Computed values

compound & space group & theory & remark & E$_{form}$ [eV atom⁻¹] \\
\hline
In5PAs4 & R3m & DFT-PBEsol & - & -0.2 \\
GeHf$_2$N$_4$ & #11 & PET-OMAD-S+D3(BJ) (machine-learned potential) & - & -1.1 \\
In4SbAlN6 & P3m1 & PW91 & doubtful: it includes the strain energy of another functional's geometry & 0.0 \\
Pb$_3$Si & #156 & PET-MAD-S 1.6 (machine-learned potential) & - & 0.4 \\
FeNi$_3$ & #225 & r²SCAN+rVV10 & doubtful: it includes the strain energy of another functional's geometry & 0.0 \\
Cd$_8$Pd$_2$GdTb & #65 & PBE+U & - & -0.4 \\
ReWS$_3$Se & #156 & PBE+D3(BJ) & - & -0.6 \\
CoIrSi$_2$ & #31 & DFT-PBEsol & doubtful: it includes the strain energy of another functional's geometry & -0.6 \\